Formula & System & Theory & Remark & C_Q(²H) [MHz] & Quadrupole asymmetry parameter η \\
\hline
non-crystalline InGaZnO₄ & H atom (neighbours In at 1.71 Å (which has 3 O), In at 2.33 Å (5 O); nearest O at 2.25 and 2.77 Å) at an O vacancy holding one H (charge -1; as H on metal; the missing O was bonded to 3 In and 1 Zn; nearest metals Zn at 1.6 Å, In at 1.9 Å, In at 2.4 Å, In at 2.4 Å and Ga at 3.5 Å) & r2SCAN & such values missed their lab check, which had only other elements; a learned potential made the glass; metals trap two of the electrons, and in HSE06 such forms are almost never as stable as charge +1 & 0.068 & 0.11 \\